Computed values

Task: estimate the r2SCAN result for the (011) face of Ba2O24Ti11 (P-1).
Answer: ionisation energy 6.56 eV

Q: What does r2SCAN give for the (10-13) face of CaGa2 (P63/mmc)?
A: The surface energy per unit area is 1.01 J/m².

Task: estimate the r2SCAN, against HSE06's band edges result for a gallium-for-silicon substitution (Ga(Si)) in SiO2 (silica) (Cm).
Answer: acceptor charge transition level referenced to the VBM 3.03 eV and ionization energy of the deepest defect level, measured from the nearer band edge 3.03 eV

Q: What does r2SCAN give for AuInPr (P-62m)?
A: The G-modulus is 31 GPa and the elastic modulus is 83 GPa.